With DFT-r2SCAN, we obtain for LiBaBiS3 (Pnma) a ⟨q<sub>Bader</sub>⟩(Li) of 0.87 e, a ⟨q<sub>Bader</sub>⟩(Ba) of 1.51 e, a ⟨q<sub>Bader</sub>⟩(Bi) of 1.36 e and a ⟨q<sub>Bader</sub>⟩(S) of -1.25 e.